DFT results

Q: What does PBEsol give for indium incorporated on the magnesium sublattice (In_Mg) in CaMgP [I4/mmm] (1 in 10)?
A: The substitutional energy is 0.59 eV.

Q: What does r²SCAN give for a (110)-oriented surface of Au5AgZn4 [P4/mmm] (4.3 Å film)?
A: The mean NN distance is 2.629 Å, the vertical distance between the film's topmost and bottommost nuclei is 2.761 Å and the shortest interatomic distance is 2.612 Å.

Task: estimate the PBEsol result for ScZrN2 [P4/mmm].
Answer: DOS near E_F (about ±0.4 eV) 0.221 states/eV per atom

Q: What does r²SCAN give for Ca2Au4AgGa3 [P-4m2]?
A: The DOS near E_F (about ±0.4 eV) is 0.382 states/eV per atom.

Q: What does PBEsol give for a (001)-oriented surface of BiInS3 [Pnma] (13.0 Å film)?
A: The E_vac − E_CBM is 4.34 eV.

Q: What does PBEsol give for a (110)-oriented surface of MnIr4 [I4/m] (4.2 Å film) (remark: not the ground state)?
A: The work function Φ is 5.12 eV.

Q: What does HISS give for the (110) surface of MnFeNiGa [F-43m] (4.0 Å film)?
A: The calculated E_g is 0.00 eV.

Task: estimate the HSE06 result for calcium incorporated on the chromium sublattice (Ca_Cr) in C11b Cr2Al (1 in 18).
Answer: DOS near E_F (about ±0.4 eV) 0.434 states/eV per atom

Q: What does PBEsol give for Sr2Cu2In2Se3S3 [Cm] (remark: doubtful)?
A: The hole effective mass (harmonic mean over directions) is 0.994 m₀.

Q: What does DD-PBE0 give for Cu2Ga2S3Te [C2]?
A: The calculated widest DOS gap near the Fermi level E_F is 1.457 eV and the calculated HOMO-LUMO gap is 1.457 eV.

Task: estimate the r²SCAN result for the (10-10) surface of BaNi3 [P63/mmc] (10.6 Å film).
Answer: surface formation energy 1.52 J/m²

Q: What does MACE-MPA-0 (machine-learned potential) give for a neutral vacancy on the scandium sublattice (V_Sc) (site 1 of 3) in Sc5Sb4Bi [Immm] (30-atom cell, from the pure elements)?
A: The defect formation enthalpy ΔH_f is 3.04 eV.

Q: What does PBEsol give for germanium incorporated on the oxygen sublattice (Ge_O) (4-fold site) in Ca2Ga2O5 [Ima2] (1 in 20)?
A: The substitutional energy is 8.52 eV.

Q: What does mTASK give for BaIn4Sb2 [C2/m]?
A: The DOS near E_F (about ±0.2 eV) is 0.225 states/eV per atom.

Task: estimate the PBEsol result for a (100)-oriented surface of K2PdTe2 [Immm] (8.0 Å film).
Answer: surface formation energy 0.62 J/m²

Task: estimate the LDA result for a 2D slab of Hf2SSe3 [P2/m] (2 layers).
Answer: E_vac − E_VBM 5.82 eV

Q: What does HSE06 give for a (110)-oriented surface of La8Zn [I4/mmm] (7.5 Å film)?
A: The work function Φ is 2.86 eV.

Task: estimate the r²SCAN result for ScTi2N3 [Immm].
Answer: cell parameter a 3.050 Å, cell parameter along the b axis 4.328 Å, unit-cell parameter c 9.164 Å, ρ_calc 5.015 g/cm3, mean NN distance 2.136 Å and shortest interatomic distance 2.125 Å

Task: estimate the r²SCAN result for a neutral Hf vacancy (16-fold site) in Hf2RuSi2 [C2/m] (30-atom cell).
Answer: DOS near E_F (about ±0.4 eV) 0.479 states/eV per atom

Task: estimate the r²SCAN result for a (100)-oriented surface of K3F2Br [Immm] (10.7 Å film).
Answer: E_vac − E_CBM 0.86 eV

Task: estimate the r²SCAN+SOC result for BaNb7O9 [P4/mmm].
Answer: DOS near E_F (about ±0.4 eV) 0.248 states/eV per atom

Task: estimate the PBEsol result for arsenic incorporated on the aluminum sublattice (As_Al) in gamma-TiAl (6.25% As).
Answer: DOS near E_F (about ±0.4 eV) 0.839 states/eV per atom

Task: estimate the PBEsol result for potassium incorporated on the strontium sublattice (K_Sr) in SrPd6Sb4 [P-6m2] (1 in 6).
Answer: cell parameter a 7.623 Å, unit-cell parameter c 4.234 Å, average nearest-neighbor distance at the 12-coordinate dopant site 3.383 Å and per-atom volume change ΔV/V_0 -0.009 %

Q: What does r²SCAN give for RuIr3Si2 [Pmc21]?
A: The DOS near E_F (about ±0.4 eV) is 0.480 states/eV per atom.